Calculated properties

* Cs2SiP2 (Ibam), (110) surface: r²SCAN surface energy σ 0.1 J/m^2
* Gd3CuO6 (gadolinium copper oxide) (#2), (110) face: r²SCAN surface energy σ 1.1 J/m^2
* TiP2 (titanium phosphide) (#62), (102) face: r²SCAN surface energy σ 1.2 J/m^2
* CsTbZnSe3 (cesium terbium zinc selenide) (#63), (130) face: r²SCAN surface energy σ 0.3 J/m^2
* Pd5Se2 (C2/c), (310) surface: r²SCAN surface energy σ 0.7 J/m^2
* AgZn2InS4 (I-42m), (001) surface: LDA surface energy σ 0.7 J/m^2
* ZnIn2SnP4 (zinc indium tin phosphide) (#121), (211) face: r2SCAN+rVV10 surface energy σ 1.0 J/m^2
* La3BiO6 (C2/c), (110) surface: r²SCAN surface energy σ 0.5 J/m^2
* Y16Zn7PdS32 (yttrium zinc palladium sulfide) (#215), (110) face: r²SCAN surface energy σ 0.7 J/m^2
* intermetallic WRu2Be(211) surface (#225): r²SCAN surface energy σ 3.4 J/m^2
* Pt2Ge3 (platinum germanide) (#62), (410) face: r²SCAN surface energy σ 1.1 J/m^2
* Ir11Zn6B5 (iridium zinc boride) (#25), (011) face: r²SCAN surface energy σ 2.0 J/m^2
* La3SnN (lanthanum tin nitride) (#221), (210) face: r²SCAN surface energy σ 1.0 J/m^2
* Ca5In2Sb6 (calcium indium antimonide) (#55), (041) face: r2SCAN+rVV10 surface energy σ 0.7 J/m^2
* Pt3Ge2 (platinum germanide) (#63), (130) face: r²SCAN surface energy σ 1.0 J/m^2
* spinel Y2MgSe4(310) surface: r2SCAN+rVV10 surface energy σ 0.8 J/m^2